DFT results

r2SCAN predicts that InNi2Sr2 (#65) has a L* of 79, a CIELAB a* of -1, a CIELAB b* of 0.00 and a CIELAB chroma of 1. r2SCAN+rVV10 gives AlAs4Ba4 (#137) a L* of 58, a CIELAB a* of 0.00, a CIELAB b* of -3 and a CIELAB chroma of 3. r2SCAN+rVV10 predicts that PuSbSn2 (#123) has a L* of 86, a CIELAB a* of 0.00, a CIELAB b* of 6 and a CIELAB chroma of 6. r2SCAN predicts that AgGa7Al3 (P3m1) has a L* of 93, a CIELAB a* of 0.00, a CIELAB b* of -1 and a CIELAB chroma of 1. r2SCAN+rVV10 gives LaSb4ScY2 (#10) a L* of 69, a CIELAB a* of 1, a CIELAB b* of -1 and a CIELAB chroma of 1. r2SCAN+rVV10 predicts that P3SiTe4Y8 (#166) has a L* of 61, a CIELAB a* of 4, a CIELAB b* of -3 and a CIELAB chroma of 5. r2SCAN predicts that Pd2RhSn4 (#166) has a L* of 81, a CIELAB a* of -1, a CIELAB b* of -1 and a CIELAB chroma of 1. r2SCAN+rVV10 predicts that Ag5GaTe6 (#12) has a L* of 69, a CIELAB a* of 4, a CIELAB b* of 7 and a CIELAB chroma of 8. r2SCAN+rVV10 gives Ba2Bi4PdPt (#38) a L* of 73, a CIELAB a* of 2, a CIELAB b* of 4 and a CIELAB chroma of 4. r2SCAN predicts that AgFe4Pt5 (#123) has a L* of 82, a CIELAB a* of -2, a CIELAB b* of 1 and a CIELAB chroma of 2. r2SCAN predicts that Ag2Au3Zn7 (#10) has a L* of 87, a CIELAB a* of 0.00, a CIELAB b* of 1 and a CIELAB chroma of 1. r2SCAN predicts that Ga2InY6 (#71) has a L* of 76, a CIELAB a* of 2, a CIELAB b* of 5 and a CIELAB chroma of 6. r2SCAN predicts that In3K2Mg5 (#139) has a L* of 83, a CIELAB a* of 6, a CIELAB b* of -10 and a CIELAB chroma of 11. r2SCAN gives Au3In2 (P-3m1) a L* of 87, a CIELAB a* of 3, a CIELAB b* of -2 and a CIELAB chroma of 3. r2SCAN predicts that Co3Ge (#225) has a L* of 83, a CIELAB a* of -8, a CIELAB b* of 19 and a CIELAB chroma of 20. r2SCAN gives Ag5Au5Mg2 (#12) a L* of 93, a CIELAB a* of -4, a CIELAB b* of 20 and a CIELAB chroma of 20.